Computed values

compound & space group & method & electric field gradient Vzz at Y [×10²¹ V/m²] & EFG asymmetry parameter η at the Y site \\
\hline
Tl5YCl8 & C2 & r2SCAN+rVV10 & 6.02 & 0.43 \\